With r²SCAN ΔSCF on r²SCAN+rVV10 geometries, we obtain for a C atom (bonded to 3 H and O; C-O 1.39 Å) of intact adsorbed Ti(OMe)4 on hydroxyl-covered monoclinic HfO2(-111) with OH densities of 2.3 nm⁻² (terminal) and 2.3 nm⁻² (bridging) (at a coverage of 0.76/nm²) (remark: its lab check passed, but had no case like this; a bond of the surface opens) a C 1s BE (vs. E_vac of the adsorbate-free surface, one-point calibration to experiment) of 292.65 eV. With LAK on r²SCAN geometries, we obtain for a Ga atom (neighbours O at 1.83, 1.89 and 1.94 Å; nearest metal Zn at 2.87 Å; 1.92 Å from the defect) with the most spin in its sphere at an O vacancy holding one H (charge 0; as H on metal; the missing O was bonded to 1 Ga and 2 Zn; nearest metals Ga at 1.9 Å, Zn at 1.9 Å, Zn at 2.2 Å, Zn at 3.4 Å and Ga at 3.8 Å) in amorphous form of InGaZnO4 (remark: a learned potential made the glass; it may ionize in a larger cell; this form is never the stable one in HSE06) a s-like net spin within the atom's PAW radius of 0.186 electrons, a p-electron spin moment of the atom within its PAW sphere of 0.109 electrons and a spin-up minus spin-down d occupation in the atom's PAW sphere of -0.005 electrons. Calculations on C_i in baddeleyite (zirconium oxide) (net magnetization 0 μB (q = 0), 1 μB (q = -1), metastable geometry for q = 0) with r2SCAN meta-GGA (remark: one charge is never the lowest (negative U); the host also self-traps holes; such values missed their lab check) yield a PL band width W(0 K) for hole capture by the -1 state of 0.57 eV. Calculations on gaseous GaMe2(nBu) (name: butyldimethylgallium) with G0W0@ωB97X-D3(BJ)//ωB97X-D3(BJ) (remark: not checked against measurements) yield an electron binding energy of occupied level 8, numbered downward from the highest with degenerate levels taken together of 13.9 eV, an electron binding energy of occupied level 9, numbered downward from the highest with degenerate levels taken together of 14.6 eV, an electron binding energy of occupied level 10, numbered downward from the highest with degenerate levels taken together of 15.8 eV, an electron binding energy of occupied level 11, numbered downward from the highest with degenerate levels taken together of 18.8 eV, an electron binding energy of occupied level 12, numbered downward from the highest with degenerate levels taken together of 20.8 eV and an electron binding energy of occupied level 13, numbered downward from the highest with degenerate levels taken together of 21.4 eV.